1. 4H-silicon carbide (space group P6_3mc), Rh(Si), 4H polytype, charge -1, spin 1, on the hexagonal site of Si, about Cs symmetry, nucleus: Rh with 4 C at 2.01 to 2.08 Å, part of the defect and with the most spin: DD-PBE0 on HSE06 geometries (remark: the ground state is unsure) local spin population from Voronoi analysis 0.861 electrons
2. monoclinic hafnia (space group P2_1/c), Mg(Hf)-C(O), charge +1, spin 1/2, on the O site with 3 Hf at a mean 2.08 Å, about C1 symmetry, nucleus: Hf with 6 O at 2.03 to 2.23 Å and 1 C at 2.40 Å, 2.4 Å from the atom with the most spin: DD-PBE0 on HSE06 geometries local spin population from Voronoi analysis 0.044 electrons